Ag2TaSbO6 (No. 148) by MS2 (remark: doubtful: it includes the strain energy of another functional's geometry) → ΔH_mix relative to AgTaO3 (R-3c) and AgSbO3 (R-3c) -13.38 meV/atom